Simulation summary

1. monoclinic Sc₂MnFeCGe₂ (No. 8), (010) facet, 7.3 Å thin film: PBEsol mean distance to the nearest neighbour 2.078 Å, distance between the film's outermost nuclei 5.937 Å, shortest distance between two atoms 1.767 Å
2. VW2B2 (P4/mbm), Hf substituting for V, 1 in 6: SOGGA11 (remark: doubtful: it includes the strain energy of another functional's geometry) substitution energy 1.2 eV